Simulation summary

With GGA-PBEsol, we obtain for tetragonal YbPd2Pt (space group P4/mmm) (remark: doubtful: two programs disagree under PBEsol) a volume of 15.8 Å³/atom. With MS-PBEl, we obtain for VRu2Zn (space group P4/mmm) (remark: doubtful: it includes the strain energy of another functional's geometry) an energy of formation of -0.29 eV/atom. With SG4, we obtain for orthorhombic HfTiV4Mo2N4 (space group Pmn2_1) (periodic 2/2 multilayer) a density of states within about 0.4 eV of the Fermi level of 0.655 states/eV per atom. With r2SCAN-L, we obtain for TlRbLi2TeSe (space group Pm) (2 + 2 superlattice) (remark: doubtful) a hole mass (harmonic mean over directions) of 0.643 m_e. With GGA-PBEsol, we obtain for Cu2ScAlO4 (space group R-3m) (1 + 1 superlattice) a bulk modulus of 160 GPa. With PET-OMat-S (machine-learned potential), we obtain for tetragonal LaAg2AlIn (space group I4mm) (periodic 3/3 multilayer) a volume of 23.4 Å³/atom. With GGA-PBEsol, we obtain for tetragonal Ca2LiCdGa6 (space group P-4m2) (periodic 2/2 multilayer) a volume of 19.7 Å³/atom. With OFR2, we obtain for an atomically thin sheet of Co2AsTe2 (two monolayers in the same orientation, tellurium above tellurium) a density of states within about 0.2 eV of the Fermi level of 0.517 states/eV per atom. Calculations on monoclinic CsRbHfF4Br2 (space group Cm) (periodic 1/1 multilayer) with PET-MAD-S 1.6+D3(BJ) (machine-learned potential) (remark: doubtful: it relaxed to a cell whose proportions differ from the given one's by over 8%) yield an elastic Debye temperature of 121.9 K. With r2SCAN meta-GGA, we obtain for Ni2ZnHgGa2 (space group P-4m2) (2 + 2 superlattice) an energy of formation of -0.15 eV/atom. Calculations on tetragonal ordered Al0.5Ga0.5Te (space group P4/nmm) (periodic 4/4 multilayer) with DFT-LDA yield a density of states within about 0.4 eV of the Fermi level of 0.421 states/eV per atom. With GGA-PBEsol, we obtain for γ-TiAl (space group P4/mmm) a volume of 15.8 Å³/atom. With r2SCAN+D3(BJ), we obtain for orthorhombic InGaAl2Sb4 (space group P222) (remark: doubtful: it includes the strain energy of another functional's geometry) an energy of formation of 0.06 eV/atom. With GGA-PBEsol, we obtain for tetragonal Mg2Ag2AsP (space group P4/nmm) (periodic 4/4 multilayer) an energy of formation of -0.30 eV/atom. With MACE-MPA-0 (machine-learned potential), we obtain for Ba2H2O2BrCl (space group P3m1) (2 + 2 superlattice) a volume of 23.9 Å³/atom. With HSE06 hybrid DFT, we obtain for Y4Ru2Zn2BC (space group P4/mmm) (1 + 1 superlattice) (remark: doubtful: it includes the strain energy of another functional's geometry) an energy of formation of -0.44 eV/atom. With DFT-LDA, we obtain for cubic triiron silicide (space group Pm-3n) an energy of formation of -0.33 eV/atom. Experiment gives Fe3Si (Fm-3m) a formation enthalpy of -94.1 kJ/mol (298 K). With r2SCAN meta-GGA, we obtain for IrPtAl2 (space group Fm-3m) (1 + 1 superlattice) a density of states within about 0.4 eV of the Fermi level of 0.512 states/eV per atom. Calculations on orthorhombic VMoGe4 (space group Cmmm) (periodic 1/1 multilayer) with GGA-PBEsol yield an elastic Debye temperature of 528.8 K. With GGA-PBEsol, we obtain for monoclinic Sb2As5P5 (space group Pm) (periodic 1/1 multilayer) a volume of 20.8 Å³/atom. Calculations on MgSc2O (space group R-3m) with RPA@r2SCAN yield an energy of formation of -1.53 eV/atom. Calculations on tetragonal CoInSn (space group P4/mbm) (periodic 1/1 multilayer) with HISS yield a volume of 17.8 Å³/atom. With GGA-PBEsol, we obtain for tetragonal Mn2CoIrPt4 (space group P4/mmm) (periodic 1/1 multilayer) a density of 17.29 g/cm³, a mean distance to the nearest neighbour of 2.658 Å, a lattice constant a of 3.802 Å, a lattice constant c of 7.583 Å, a mean distance from Ir to its 12 nearest neighbours of 2.711 Å and a mean distance from Co to its 12 nearest neighbours of 2.661 Å. With GGA-PBEsol, we obtain for cubic ruthenium ditelluride (space group Pa-3) an energy of formation of -0.36 eV/atom. In the lab, it shows a formation enthalpy of -179 kJ/mol (pyrite type, 298 K).